{"compound": "H-terminated Si(100)-(2×1) (one H per dimer atom)", "system": "C atom (in C2H5; bonded to 2 H and C, and to Si of the surface) of reacted C2H4 (turned into C2H5 (with H from the slab, on Si)), areal coverage of 0.85 per square nanometer", "method": "r2SCAN ΔSCF on r2SCAN+rVV10 geometries", "remark": "other products may be lower", "C 1s XPS peak position on a binding-energy scale zeroed at the adsorbate-free surface's vacuum level and calibrated with one measured line [eV]": 288.77}
{"compound": "clean (111) surface of rhodium", "system": "C atom (in C10H10Co2O4; bonded to O and Co, and to 3 Rh of the surface) of reacted dicobalt hexacarbonyl tert-butylacetylene (split into C10H10Co2O4 (on Rh) and 2 × CO (on Rh)), areal coverage of 1.01 per square nanometer", "method": "RPBE ΔSCF on r2SCAN+rVV10 geometries", "remark": "its lab check passed, but had no case like this; other products may be lower", "BE(C 1s) relative to the Fermi edge with single-line experimental calibration [eV]": 285.46}
{"compound": "SiO2(101) (α-cristobalite, 4.9 Si–CH3 nm⁻²)", "system": "C atom (in C5H8O2; bonded to H and 2 C) of reacted acetylacetone (enol) (turned into C6H11O2 (with CH3 from the slab, on Si)), areal coverage of 0.61 per square nanometer", "method": "r2SCAN ΔSCF on r2SCAN+rVV10 geometries", "remark": "its lab check passed, but had no case like this; other products may be lower", "C 1s XPS peak position on a binding-energy scale zeroed at the adsorbate-free surface's vacuum level and calibrated with one measured line [eV]": 288.72}
{"compound": "Ru(0001), with a quarter layer of O in hcp hollows (2×2)", "system": "C atom (bonded to 3 H and O) of intact adsorbed MeOH, coverage 0.99 per nm²", "method": "r2SCAN ΔSCF on r2SCAN+rVV10 geometries", "BE(C 1s) relative to the Fermi edge with single-line experimental calibration [eV]": 286.34}
{"compound": "clean TiN(100) surface", "system": "C atom (bonded to 3 H and Al; one of 2 alike) of intact adsorbed AlMe2(OiPr), areal coverage of 0.86 per square nanometer", "method": "r2SCAN ΔSCF on r2SCAN+rVV10 geometries", "remark": "its lab check passed, but had no case like this; the hole is probably overscreened in this small cell", "BE(C 1s) relative to the Fermi edge with single-line experimental calibration [eV]": 284.64}
{"compound": "clean β-Si3N4(0001) surface", "system": "C atom (in C3H9Si; bonded to 3 H and Si; C-Si 1.87 Å) of the adsorbed product of the step SiMe3(NMe2) → SiMe3* + NMe2*, areal coverage of 0.67 per square nanometer", "method": "PBEsol ΔSCF on r2SCAN+rVV10 geometries", "remark": "its lab check passed, but had no case like this; the surface is metastable, as it has a lower form; the product may have lower forms", "C 1s XPS peak position on a binding-energy scale zeroed at the adsorbate-free surface's vacuum level and calibrated with one measured line [eV]": 289.82}
{"compound": "bare Ir(111)", "system": "C atom (in C4CrO4; bonded to O and Cr, and to Ir of the surface) of reacted Cr(CO)6 (split into C4CrO4 (on Ir) and 2 × CO (on Ir)), coverage 0.98 per nm²", "method": "PBEsol ΔSCF on r2SCAN+rVV10 geometries", "remark": "its lab check passed, but had no case like this; other products may be lower", "BE(C 1s) relative to the Fermi edge with single-line experimental calibration [eV]": 285.42}
{"compound": "bare NiSi (010) substrate (Pnma axes, b < a, c)", "system": "C atom (in CF; bonded to F, and to 2 Si and Ni of the surface) of reacted CF2 (split into CF (on Ni and Si) and F (on Si)), areal coverage of 0.89 per square nanometer", "method": "r2SCAN ΔSCF on r2SCAN+rVV10 geometries", "remark": "its lab check passed, but had no case like this; the thin slab distorts; the surface is metastable, as it has a lower form; other products may be lower", "BE(C 1s) relative to the Fermi edge with single-line experimental calibration [eV]": 284.29}
{"compound": "hydroxylated m-HfO2(-111) slab with 2.3 singly coordinated and 2.3 bridge-bonded OH groups per nm² of surface", "system": "C atom (bonded to 3 H and O) of intact adsorbed Hf(MeCp)2Me(OMe), areal coverage of 0.76 per square nanometer", "method": "r2SCAN ΔSCF on r2SCAN+rVV10 geometries", "remark": "its lab check passed, but had no case like this", "C 1s XPS peak position on a binding-energy scale zeroed at the adsorbate-free surface's vacuum level and calibrated with one measured line [eV]": 291.15}
{"compound": "bare monoclinic ZrO2(-111)", "system": "C atom (in C4F4; bonded to 2 C, and to Zr of the surface) of reacted hexafluorobutadiene (split into C4F4 (on O and Zr) and 2 × F (on Zr)), coverage 0.75 per nm²", "method": "r2SCAN ΔSCF on r2SCAN+rVV10 geometries", "remark": "its lab check passed, but had no case like this; other products may be lower; less sure, as electrons probably drifted into a level that the hole pulls down", "C 1s XPS peak position on a binding-energy scale zeroed at the adsorbate-free surface's vacuum level and calibrated with one measured line [eV]": 289.19}
{"compound": "O(2×1)/Mo(110) with threefold-hollow adsorption at θ_O = 0.5", "system": "C atom (bonded to H, 2 C and Hf; one of 5 alike) of intact adsorbed HfCp(NMe2)3, areal coverage of 0.89 per square nanometer", "method": "RPBE ΔSCF on r2SCAN+rVV10 geometries", "remark": "its lab check passed, but had no case like this; at best metastable, as a reacted form is lower; the hole is probably overscreened in this small cell; a charge-transfer final state, so the main line may lie higher", "BE(C 1s) relative to the Fermi edge with single-line experimental calibration [eV]": 285.01}
{"compound": "a-Al2O3 functionalized with OH at 7.2 groups/nm²", "system": "C atom (in a molecule with no bond to the surface; bonded to H and 2 C; one of 2 alike) of intact adsorbed thiophene, areal coverage of 0.90 per square nanometer", "method": "r2SCAN ΔSCF on r2SCAN+rVV10 geometries", "remark": "its lab check passed, but had no case like this; one small patch, and a learned potential made the glass; the surface is metastable, as it has a lower form; a bond of the surface opens", "C 1s XPS peak position on a binding-energy scale zeroed at the adsorbate-free surface's vacuum level and calibrated with one measured line [eV]": 289.60}
{"compound": "a-InGaZnO4 functionalized with OH at 6.9 groups/nm²", "system": "C atom (bonded to 3 H and Al; C-Al 1.95 Å) of intact adsorbed AlMe2Cl, areal coverage of 0.86 per square nanometer", "method": "HSE06 ΔSCF on r2SCAN+rVV10 geometries", "remark": "its lab check passed, but had no case like this; one small patch, and a learned potential made the glass; the surface is metastable, as it has a lower form; a bond of the surface opens", "C 1s XPS peak position on a binding-energy scale zeroed at the adsorbate-free surface's vacuum level and calibrated with one measured line [eV]": 288.24}
{"compound": "gaseous (tert-butylimido)tris(diethylamido)tantalum (Ta(NtBu)(NEt2)3)", "system": "C atom (bonded to 2 H, N and C; one of 6 alike), isolated molecule", "method": "HSE06 ΔSCF on r2SCAN+rVV10 geometries", "remark": "its lab check passed, but lacked some of these elements", "C 1s photoelectron peak position on a vacuum-referenced binding-energy scale calibrated with one experimental line [eV]": 290.73, "C 1s XPS peak shift in binding energy, referenced to C with 4 bonded H neighbours in CH4 vapour [eV]": -0.11}
{"compound": "clean AlN(10-10) surface", "system": "C atom (bonded to 3 H and Si; one of 3 alike) of intact adsorbed SiMe3Cl, areal coverage of 1.08 per square nanometer", "method": "PBEsol ΔSCF on r2SCAN+rVV10 geometries", "remark": "its lab check passed, but had no case like this; at best metastable, as a reacted form is lower", "C 1s XPS peak position on a binding-energy scale zeroed at the adsorbate-free surface's vacuum level and calibrated with one measured line [eV]": 289.69}
{"compound": "Ge(100)-p(2×2) (clean, buckled dimers)", "system": "C atom (bonded to H and 2 C) of intact adsorbed acetylacetone (enol), areal coverage of 0.78 per square nanometer", "method": "PBEsol ΔSCF on r2SCAN+rVV10 geometries", "C 1s XPS peak position on a binding-energy scale zeroed at the adsorbate-free surface's vacuum level and calibrated with one measured line [eV]": 288.59}
{"compound": "gaseous bis(cyclopentadienyl)dimethyltitanium (TiCp2Me2)", "system": "C atom (bonded to H, 2 C and Ti; one of 10 alike), isolated molecule", "method": "PBEsol ΔSCF on r2SCAN+rVV10 geometries", "C 1s photoelectron peak position on a vacuum-referenced binding-energy scale calibrated with one experimental line [eV]": 290.16, "C 1s XPS peak shift in binding energy, referenced to C with 4 bonded H neighbours in CH4 vapour [eV]": -0.68}
{"compound": "clean NiAl(110) surface", "system": "C atom (bonded to 2 Ni and 3 Al of the surface) of reacted CF (split into C (on Al and Ni) and F (on Al)), areal coverage of 1.08 per square nanometer", "method": "PBEsol ΔSCF on r2SCAN+rVV10 geometries", "remark": "its lab check passed, but had no case like this; other products may be lower", "BE(C 1s) relative to the Fermi edge with single-line experimental calibration [eV]": 282.82}
{"compound": "gaseous ethylene (C2H4)", "system": "C atom (bonded to 2 H and C; one of 2 alike), isolated molecule", "method": "PBEsol ΔSCF on r2SCAN+rVV10 geometries", "C 1s photoelectron peak position on a vacuum-referenced binding-energy scale calibrated with one experimental line [eV]": 290.93, "C 1s XPS peak shift in binding energy, referenced to C with 4 bonded H neighbours in CH4 vapour [eV]": 0.09}
{"compound": "clean RuAl(110) surface", "system": "C atom (bonded to 2 H, and to 2 Ru and Al of the surface) of intact adsorbed CH2, areal coverage of 1.00 per square nanometer", "method": "r2SCAN ΔSCF on r2SCAN+rVV10 geometries", "remark": "its lab check passed, but had no case like this", "BE(C 1s) relative to the Fermi edge with single-line experimental calibration [eV]": 283.09}
{"compound": "clean (110) surface of tungsten", "system": "C atom (in C3H7Si; bonded to 2 H and 2 C) of reacted Si(nPr)Cl3 (split into C3H7Si (on W) and 3 × Cl (on W)), areal coverage of 0.88 per square nanometer", "method": "RPBE ΔSCF on r2SCAN+rVV10 geometries", "remark": "its lab check passed, but had no case like this; other products may be lower; a charge-transfer final state, so the main line may lie higher", "BE(C 1s) relative to the Fermi edge with single-line experimental calibration [eV]": 284.88}
{"compound": "clean (111) surface of copper", "system": "C atom (in C2H5Zn; bonded to 2 H, C and Zn) of reacted ZnEt2 (split into C2H5Zn (on Cu) and C2H5 (on Cu)), areal coverage of 0.67 per square nanometer", "method": "RPBE ΔSCF on r2SCAN+rVV10 geometries", "remark": "its lab check passed, but had no case like this; other products may be lower", "BE(C 1s) relative to the Fermi edge with single-line experimental calibration [eV]": 283.30}
{"compound": "bare Co(0001)", "system": "C atom (in CH3; bonded to 3 H, and to 3 Co of the surface; one of 2 alike) of reacted Pt(MeCp)Me3 (split into C7H10Pt (on Co) and 2 × CH3 (on Co)), coverage 1.19 per nm²", "method": "r2SCAN ΔSCF on r2SCAN+rVV10 geometries", "remark": "its lab check passed, but had no case like this; other products may be lower", "BE(C 1s) relative to the Fermi edge with single-line experimental calibration [eV]": 283.56}